First-principles data

crystal  symmetry  functional  magnetization M [μB/atom]
Sc3CrB7  Cmcm, no. 63  DFT-r2SCAN  0.0
CrZr2Se4  C2/m, no. 12  DFT-r2SCAN  0.0
Ti4CoPd  P4/mmm, no. 123  DFT-r2SCAN  0.1
KHg2UCl6  Fm-3m, no. 225  r2SCAN+U  0.1
BaNp4O12  C2/m, no. 12  r2SCAN+U  0.0
Fe3Ir  I4/mmm, no. 139  DFT-r2SCAN  2.4
Ba6ZnGa3  P21/m  DFT-r2SCAN  0.0
Mo3MnB4  Pm, no. 6  DFT-r2SCAN  0.0